Simulation summary

Cu2NbAs2 [P-3m1, #164]
functional: HSE
elastic stiffness constant C33: 178.0 GPa
elastic stiffness constant C44: 61.33 GPa
νH: 0.350
longitudinal wave velocity of the polycrystalline aggregate: 4.956 km s⁻¹
S-wave velocity of the polycrystalline material: 2.379 km s⁻¹
Debye temperature (elastic): 314.3 K

FrK2F3 [P-3m1, #164]
functional: SG4
elastic stiffness constant C33: 41.21 GPa
elastic stiffness constant C44: 16.32 GPa
νH: 0.272
longitudinal wave velocity of the polycrystalline aggregate: 3.175 km s⁻¹
S-wave velocity of the polycrystalline material: 1.776 km s⁻¹
Debye temperature (elastic): 209.3 K

LaMo2Ga2C [P4/mmm, #123]
functional: HSE
elastic stiffness constant C33: 230.7 GPa
elastic stiffness constant C44: 96.78 GPa
νH: 0.217
longitudinal wave velocity of the polycrystalline aggregate: 6.229 km s⁻¹
S-wave velocity of the polycrystalline material: 3.747 km s⁻¹
Debye temperature (elastic): 478.7 K

CaCuNiP2 [I-4m2, #119]
functional: GGA-PBEsol
elastic stiffness constant C33: 221.4 GPa
elastic stiffness constant C44: 92.39 GPa
direction-averaged Drude plasma frequency: 4.327 eV
basal-plane Drude plasma energy ħω_p: 4.289 eV
Drude plasma energy ħω_p along the c axis: 4.403 eV
(ρλ)_avg over directions: 16.91 10⁻¹⁶ Ω m²

CaCdSe2 [R-3m, #166]
functional: AM05
elastic stiffness constant C33: 88.06 GPa
elastic stiffness constant C44: 32.26 GPa
νH: 0.284
longitudinal wave velocity of the polycrystalline aggregate: 4.310 km s⁻¹
S-wave velocity of the polycrystalline material: 2.367 km s⁻¹
Debye temperature (elastic): 271.9 K

CsRbOsO4 [I-4]
functional: HISS+SOC
elastic stiffness constant C33: 18.37 GPa
elastic stiffness constant C44: 2.05 GPa
νH: 0.396
longitudinal wave velocity of the polycrystalline aggregate: 2.205 km s⁻¹
S-wave velocity of the polycrystalline material: 0.917 km s⁻¹
Debye temperature (elastic): 102.5 K

CaWSe4 [I41/a]
functional: r²SCAN
elastic stiffness constant C33: 30.69 GPa
elastic stiffness constant C44: 6.19 GPa
maximum zone-centre phonon frequency ω_max of the modelled cell: 313.7 1/cm
νH: 0.378
longitudinal wave velocity of the polycrystalline aggregate: 2.890 km s⁻¹
S-wave velocity of the polycrystalline material: 1.280 km s⁻¹

Sr2PdZnN [P4/mmm, #123]
functional: HSE
elastic stiffness constant C33: 115.0 GPa
elastic stiffness constant C44: 31.68 GPa
νH: 0.255
longitudinal wave velocity of the polycrystalline aggregate: 4.190 km s⁻¹
S-wave velocity of the polycrystalline material: 2.402 km s⁻¹
Debye temperature (elastic): 284.5 K

Ca4HgO5 [I4/m]
functional: GGA-PBEsol
elastic stiffness constant C33: 209.6 GPa
elastic stiffness constant C44: 64.43 GPa
νH: 0.280
longitudinal wave velocity of the polycrystalline aggregate: 6.054 km s⁻¹
S-wave velocity of the polycrystalline material: 3.349 km s⁻¹
Debye temperature (elastic): 465.1 K

PtPbBiO6 [P312]
functional: HSE
elastic stiffness constant C33: 108.7 GPa
elastic stiffness constant C44: 54.18 GPa
νH: 0.294
longitudinal wave velocity of the polycrystalline aggregate: 4.373 km s⁻¹
S-wave velocity of the polycrystalline material: 2.361 km s⁻¹
Debye temperature (elastic): 327.9 K

ScInAl2N4 [R3m, #160]
functional: GAM
elastic stiffness constant C33: 434.9 GPa
elastic stiffness constant C44: 95.78 GPa
νH: 0.273
longitudinal wave velocity of the polycrystalline aggregate: 7.874 km s⁻¹
S-wave velocity of the polycrystalline material: 4.401 km s⁻¹
Debye temperature (elastic): 667.4 K

Ta2Pt3 [I4/mmm]
functional: r²SCAN
elastic stiffness constant C33: 401.3 GPa
elastic stiffness constant C44: 122.7 GPa
νH: 0.324
longitudinal wave velocity of the polycrystalline aggregate: 4.459 km s⁻¹
S-wave velocity of the polycrystalline material: 2.276 km s⁻¹
Debye temperature (elastic): 301.4 K

BaLaZn2Si2 [P-3m1]
functional: HSE
elastic stiffness constant C33: 97.15 GPa
elastic stiffness constant C44: 38.42 GPa
νH: 0.200
longitudinal wave velocity of the polycrystalline aggregate: 4.826 km s⁻¹
S-wave velocity of the polycrystalline material: 2.956 km s⁻¹
Debye temperature (elastic): 333.2 K

LaYO3 [R-3]
functional: r²SCAN
elastic stiffness constant C33: 141.0 GPa
elastic stiffness constant C44: 48.46 GPa
νH: 0.327
longitudinal wave velocity of the polycrystalline aggregate: 5.792 km s⁻¹
S-wave velocity of the polycrystalline material: 2.937 km s⁻¹
Debye temperature (elastic): 388.8 K

CoNiW2As4 [P-3m1]
functional: HSE
elastic stiffness constant C33: 322.4 GPa
elastic stiffness constant C44: 143.7 GPa
νH: 0.262
longitudinal wave velocity of the polycrystalline aggregate: 5.518 km s⁻¹
S-wave velocity of the polycrystalline material: 3.133 km s⁻¹
Debye temperature (elastic): 422.6 K

La4Ag2O [I4/mmm, #139]
functional: HSE
elastic stiffness constant C33: 86.41 GPa
elastic stiffness constant C44: 14.10 GPa
νH: 0.352
longitudinal wave velocity of the polycrystalline aggregate: 3.561 km s⁻¹
S-wave velocity of the polycrystalline material: 1.702 km s⁻¹
Debye temperature (elastic): 188.4 K